{"compound": "Ga₄SeS₃", "space_group": "P3m1", "method": "r2SCAN+rVV10", "volume per atom [Å³/atom]": 22}
{"compound": "Li₃Sn", "space_group": "P3m1", "method": "r2SCAN", "volume per atom [Å³/atom]": 18}